Computed values

| formula | case | theory | remark | solution energy at the lowest site (from the free gas, negative if bound, median over 5 cells) [eV] | solution energy at the lowest site with zero-point energy (from the free gas, negative if bound, median over 5 cells) [eV] |
|---|---|---|---|---|---|
| SiCO glass without hydrogen (carbon content 9 at.%, represented by Si₄₂C₁₀O₆₄) | one Ne atom | r2SCAN+rVV10 | not checked against measurements; the glass is a bond-switching model | -0.16 | -0.15 |